Computed values

Formula, Space group, Functional, Result
monoclinic BaSr(CO₃)₂, "C2/c, No. 15", r2SCAN meta-GGA, computed Eg^dir 5.57 eV
trigonal Fr₂NaMnH₆, "P-3m1, No. 164", HSE06 hybrid DFT, computed Eg^dir 2.49 eV; computed E_gap with SO coupling 2.46 eV
monoclinic Co(BF₄)₂, "C2/c, No. 15", HSE06 hybrid DFT, computed Eg^dir 5.50 eV
monoclinic C₂H₈Cl₃CuN, "C2/c, No. 15", r2SCAN+rVV10, computed Eg^dir 1.20 eV
rhombohedral Ag₃Bi₃SnS₈, "R-3m, No. 166", HSE06 hybrid DFT, computed Eg^dir 1.70 eV; computed E_gap with SO coupling 0.80 eV; computed lowest direct energy gap with spin–orbit effects 1.45 eV
monoclinic Ca₂RuOsO₆, "P2₁/m, No. 11", HSE06 hybrid DFT, computed Eg^dir 0.61 eV
monoclinic C₇H₂AgI₃O₂, "P2₁/c, No. 14", HSE06 hybrid DFT, computed Eg^dir 3.40 eV; computed E_gap with SO coupling 3.33 eV; computed lowest direct energy gap with spin–orbit effects 3.33 eV
orthorhombic Sr₃Hf₂O₇, "Ccce, No. 68", HSE06 hybrid DFT, computed Eg^dir 5.73 eV; computed E_gap with SO coupling 5.69 eV; computed lowest direct energy gap with spin–orbit effects 5.69 eV
monoclinic LaEuI₄, "C2/c, No. 15", r2SCAN+rVV10, computed Eg^dir 0.44 eV
cubic Cs₂KAlCl₆, "Fm-3m, No. 225", HSE06 hybrid DFT, computed Eg^dir 6.22 eV; computed E_gap with SO coupling 6.19 eV
monoclinic RbCoScS₃, "P2₁/m, No. 11", HSE06 hybrid DFT, computed Eg^dir 2.74 eV
monoclinic K₃NaIn₂Br₆, "C2/m, No. 12", HSE06 hybrid DFT, computed Eg^dir 3.57 eV; computed E_gap with SO coupling 3.55 eV